| compound | system | functional | remark | harmonic vibrational frequency of the band's lowest mode [cm-1] | harmonic vibrational frequency of the band's highest mode [cm-1] |
|---|---|---|---|---|---|
| α-quartz SiO2(10-10) surface with 7.6 vicinal silanols/nm² | band of the Si-O stretch of OH bonded to Si (the lower in wavenumber of 2 such; 3 modes per cell) at the reacting site before the step O-H* + HfCl4 → O-HfCl3* + HCl, 1.3 nm² cell | r2SCAN+rVV10 | such values missed their lab check in r2SCAN+rVV10 | 901 | 912 |